Computed values

* 3C-silicon carbide, aluminum incorporated on the silicon sublattice neighboring boron incorporated on the silicon sublattice, 3C polytype, charge state -1, point group Cs: PBEsol at r²SCAN's lattice mean distance from B to 3 C neighbours (for the defect's B) 1.717 Å